Calculated properties

When orthorhombic MoWRu₄Ni₄ [Amm2, #38] is calculated with MS2 (remark: doubtful: it includes the strain energy of another functional's geometry), the enthalpy of mixing ΔH_mix from the I4mm end members MoRu₂Ni₂ and WRu₂Ni₂ is -0.016 meV/atom.